r2SCAN+rVV10 gives a neutral S-on-Pd antisite in VPdS2 [P-6m2] (36-atom cell, from the pure elements) a formation energy of 0.64 eV.
HSE06 gives SrSnS2 [Pmn2_1] (remark: doubtful: it includes the strain energy of another functional's geometry) a formation energy of -1.30 eV per atom.
EAM (force field) predicts that the (010) facet of TaPt [Cmcm] (10.4 Å slab) has a surface energy of 2.46 J/m².
HSE12s predicts that the (010) surface of Au2Sn2Sb [Cmc21] (12.6 Å film) has a theoretical band gap of 0.00 eV.
r²SCAN predicts that the (001) surface of Pt8Ge [I4/mmm] (5.9 Å film) has a density of states within about 0.2 eV of the Fermi level of 1.112 states/eV per atom.
PBEsol gives the (11-20) facet of MgCd3SeTe3 [P3m1] (4.5 Å slab) an electron affinity of 3.39 eV.
HSE06 gives tungsten incorporated on the chromium sublattice (W(Cr)) in C11b Cr2Al (1 out of 18) a density of states within about 0.4 eV of the Fermi level of 0.472 states/eV per atom.
r²SCAN predicts that the (110) facet of Mg2PdBi [P4/mmm] (7.0 Å slab) has a density of states within about 0.2 eV of the Fermi level of 0.262 states/eV per atom.
r²SCAN gives the (110) facet of FeZn [P4/mmm] (10.7 Å slab) a work function of 4.39 eV.
LDA gives gold incorporated on the silver sublattice (Au(Ag)) in chalcopyrite silver gallium ditelluride (1 out of 8) (remark: doubtful: it includes the strain energy of another functional's geometry) a substitution energy of 0.15 eV.
PBEsol gives the (11-20) facet of RhPtCu2 [R3m] (8.0 Å slab) a surface energy of 2.26 J/m².
PBEsol gives elpasolite Rb2NaHoF6 a lattice constant a of 8.838 Å.
HSE06 predicts that the (110) facet of SrHfPd2 [P4/mmm] (9.6 Å slab) has a density of states within about 0.2 eV of the Fermi level of 0.485 states/eV per atom.
PBEsol gives indium incorporated on the zinc sublattice (In(Zn)) (8-fold site) in Ca3Zn4 [C2/m] (1 out of 20) a density of states within about 0.4 eV of the Fermi level of 0.671 states/eV per atom.
r²SCAN predicts that LuB2C [Pbam] has a density of states within about 0.4 eV of the Fermi level of 0.168 states/eV per atom.
r2SCAN+D3(BJ) predicts that tantalum trisulphide [P2_1/m] has a mean distance from S to its 3 nearest neighbours of 2.496 Å.